B1 Na1 O4 Zn2 (I-42m) by r2SCAN => zinc 3d occupation number per atom 9.9, occupied Zn 3d band center relative to the valence band maximum -4.65 eV, boron 2p occupation number per atom 1.0, occupied B 2p band center relative to the valence band maximum -5.23 eV, oxygen 2p occupation number per atom 5.2, occupied O 2p band center relative to the valence band maximum -3.04 eV